Calculated properties

| Formula | System | Functional | Remark | VBM weight on layer 6 from the bottom [%] | Conduction band edge at M with respect to the vacuum level above the slab [eV] | Layer 1 character of the conduction-band minimum (bottom layer = 1) [%] | Layer 2 character of the conduction-band minimum (bottom layer = 1) [%] | Layer 3 character of the conduction-band minimum (bottom layer = 1) [%] | Layer 4 character of the conduction-band minimum (bottom layer = 1) [%] |
|---|---|---|---|---|---|---|---|---|---|
| a 6-layer stack of BN in Ab Bc Ab Bc Ca Bc stacking | sites lettered from the bottom, anions in capitals | HSE06 on r2SCAN+rVV10 geometries | not checked against measurements | 0.00 | -0.994 | 0.00 | 4 | 15 | 28 |